First-principles data

According to HSE06, CuScTe2 (#12) has a theoretical direct gap Eg^dir of 0.94 eV.
According to HSE06, Na4LiTlSe4 (#23) has a theoretical direct gap Eg^dir of 1.91 eV, a ρ of 3.99 g/cm3 and an energy relative to competing phases of 8 meV/atom.
According to r2SCAN+U, iron tetrafluoride (#148) has a theoretical direct gap Eg^dir of 1.50 eV.
At the HSE06 level, strontium nitride bromide (#166) shows a theoretical direct gap Eg^dir of 2.90 eV.
At the r2SCAN+U level, GaCrVO4 (Imma) shows a theoretical direct gap Eg^dir of 0.76 eV.
At the HSE06 level, chromium trioxide (#146) shows a theoretical direct gap Eg^dir of 2.58 eV. Measurements on CrO3 (Ama2) find an optical gap of 2.0 eV.
At the r2SCAN+rVV10 level, K2OsTaO6 (R-3m) shows a theoretical direct gap Eg^dir of 0.80 eV.
At the HSE06 level, silver permanganate (#121) shows a theoretical direct gap Eg^dir of 1.03 eV.
At the HSE06 level, LiAuO2 (#53) shows a theoretical direct gap Eg^dir of 3.22 eV and a ρ of 8.26 g/cm3.
At the r2SCAN level, Li5Tc3O13 (P21) shows a theoretical direct gap Eg^dir of 1.20 eV.
At the r2SCAN+U level, Rb2KFeF6 (Fm-3m) shows a theoretical direct gap Eg^dir of 4.99 eV.
According to HSE06, TiTcS2Br2 (#2) has a theoretical direct gap Eg^dir of 1.49 eV.